Formula & Symmetry & Method & Result \\
\hline
BiNbO$_6$Ti & Pna2$_1$, #33 & HSEsol & calculated band gap 3.62 eV \\
GeO$_8$Zr$_3$ & I$\bar{4}$2m, #121 & r2SCANh & calculated direct band gap 5.72 eV; density 6.02 g cm⁻³; energy relative to competing phases 3 meV atom⁻¹ \\